Computed values

DFT-r2SCAN run on monoclinic zinc tin fluoride ZnSn2F6 (P2_1/c, No. 14), temp. 300 K finished: frequency below which heat is carried (50%) = 27 cm-1, frequency below which heat is carried (90%) = 158 cm-1
DFT-r2SCAN run on trigonal indium aluminum fluoride In2AlF9 (P321, No. 150) finished: highest polar longitudinal frequency = 721 cm-1
r²SCAN+SOC run on orthorhombic AsLaTe (Pnma, No. 62), holes in the valence band (remark: The undoped crystal's own electrons and holes change the coefficient by 10 μV/K or more up to 10¹⁸ per cm³ at 300 K, up to 10¹⁹ at 600 K and up to 10²⁰ at 900 K, and the second set's often at heavier doping and lower temperature too. Those values hang on the gap, and on giving electrons and holes the same relaxation time. r2SCAN usually makes a gap too narrow. HSE06 gives these bands a gap of 0.39 eV) finished: highest power factor over relaxation time (300 K) = 11 ×10¹⁰ W/(m K² s), highest power factor over relaxation time (600 K) = 21 ×10¹⁰ W/(m K² s), highest power factor over relaxation time (900 K) = 29 ×10¹⁰ W/(m K² s)
DFT-r2SCAN run on spinel Ga2O4Zn (Fd-3m, No. 227), temp. 600 K finished: cubic forces at classical thermal displacements percent of harmonic = 20, four phonon percent of heat carrying phonons scattering = 9, tunnelling percent of conductivity = 7
r²SCAN+U and HSE06 run on NiCoP2O7 (C2) finished: electronic permittivity = 3.08, ionic permittivity = 5.89, refractive index = 1.76, birefringence = 0.023, reflectance below the gap = 0.075, electronic polarisability = 11.5 Å³ per formula unit
r²SCAN+U run on MgFeScO4 (Imma), at 300 K finished: lattice thermal conductivity within one 100 nm grain (a) = 11 W/(m K), lattice thermal conductivity within one 100 nm grain (b) = 13 W/(m K), lattice thermal conductivity within one 100 nm grain (c) = 11 W/(m K)
r²SCAN+SOC run on orthorhombic perovskite H3MgNa, electrons in the conduction band finished: Seebeck coefficient at 600 K (doping 1e+18 per cm³) = -570 μV/K, Seebeck coefficient at 600 K (doping 1e+19 per cm³) = -375 μV/K, Seebeck coefficient at 600 K (doping 1e+20 per cm³) = -202 μV/K, Seebeck coefficient at 600 K (doping 1e+21 per cm³) = -110 μV/K
r²SCAN+rVV10 run on monoclinic yttrium chloride YCl3 (C2/m, No. 12), temp. 300 K finished: median free path (heat carriers) = 9.1 nm, median speed (heat carriers) = 1.6 km/s, median lifetime (heat carriers) = 5.4 ps